Ca2Mg2CuP3 (P63/mmc) by DFT-r2SCAN -> average self-force constant of Ca 75 N/m, average self-force constant of Mg 113 N/m, average self-force constant of Cu 71 N/m, average self-force constant of P 124 N/m
lithium oxide (Li2O) (Pnma, no. 62) by DFT-r2SCAN -> average self-force constant of Li 94 N/m, average self-force constant of O 146 N/m
CuPt2S4 (P2/m, no. 10) by DFT-r2SCAN -> average self-force constant of Cu 62 N/m, average self-force constant of Pt 311 N/m, average self-force constant of S 184 N/m
Ba2Sb2O7 (Imma) by DFT-r2SCAN -> average self-force constant of Ba 124 N/m, average self-force constant of Sb 504 N/m, average self-force constant of O 189 N/m
ZnTiNb2O8 (P2, no. 3) by DFT-r2SCAN -> average self-force constant of Zn 125 N/m, average self-force constant of Ti 305 N/m, average self-force constant of Nb 480 N/m, average self-force constant of O 215 N/m
Gd2NBr3 (P-1) by r2SCAN+rVV10 -> average self-force constant of Gd 178 N/m, average self-force constant of N 204 N/m, average self-force constant of Br 61 N/m
GeV2O4F2 (Pnma, no. 62) by r2SCAN+U -> average self-force constant of Ge 548 N/m, average self-force constant of V 346 N/m, average self-force constant of O 268 N/m, average self-force constant of F 137 N/m
NbO(AsO4) (P4/n, no. 85) by DFT-r2SCAN -> average self-force constant of Nb 557 N/m, average self-force constant of As 776 N/m, average self-force constant of O 283 N/m
Zr3GaO (Cmcm, no. 63) by DFT-r2SCAN -> average self-force constant of Zr 169 N/m, average self-force constant of Ga 139 N/m, average self-force constant of O 139 N/m
zinc tungstate (ZnWO4) (C2/c, no. 15) by r2SCAN+rVV10 -> average self-force constant of Zn 160 N/m, average self-force constant of W 823 N/m, average self-force constant of O 275 N/m
BaAg2VSeS3 (P1, no. 1) by DFT-r2SCAN -> average self-force constant of Ag 55 N/m, average self-force constant of Ba 51 N/m, average self-force constant of V 253 N/m, average self-force constant of Se 99 N/m, average self-force constant of S 107 N/m
Na2Mg2RuH8 (Pbam, no. 55) by DFT-r2SCAN -> average self-force constant of Na 38 N/m, average self-force constant of Mg 103 N/m, average self-force constant of Ru 511 N/m, average self-force constant of H 77 N/m
Rb2HgO2 (I4/mmm, no. 139) by DFT-r2SCAN -> average self-force constant of Rb 39 N/m, average self-force constant of Hg 254 N/m, average self-force constant of O 139 N/m
Sm2MgGe2 (P4/mbm) by DFT-r2SCAN -> average self-force constant of Sm 112 N/m, average self-force constant of Mg 57 N/m, average self-force constant of Ge 108 N/m
AgZn2WO6 (P1, no. 1) by DFT-r2SCAN -> average self-force constant of Ag 189 N/m, average self-force constant of Zn 165 N/m, average self-force constant of W 596 N/m, average self-force constant of O 223 N/m
copper indium telluride (CuInTe2) (Pmn21, no. 31) by r2SCAN+rVV10 -> average self-force constant of Cu 66 N/m, average self-force constant of In 107 N/m, average self-force constant of Te 115 N/m